Calculated properties

β-Ga2O3 (C2/m) with 8.33% Mn occupancy of the Ga sublattice (N_Mn = 3.2×10²¹ cm⁻³), charge-neutral periodic doping, site bonded to 6 oxygen atoms, cell fixed to the undoped r2SCAN lattice, dopant site symmetry m, no spin-orbit interaction
functional: DFT (r2SCAN)
remark: not checked against measurements; another form is close in energy, and other methods may prefer it
majority-spin Mn d level center in the VB relative to the VBM: -0.20 eV
bottom of the majority-spin Mn d level in the valence band (above the valence band edge): -0.51 eV
top of the majority-spin Mn-d-derived valence-band states above the valence band maximum: 0.13 eV
filling fraction of the majority-spin Mn d level lying in the VB: 100 %
share on Mn of the majority-spin Mn d level in the valence band: 36 %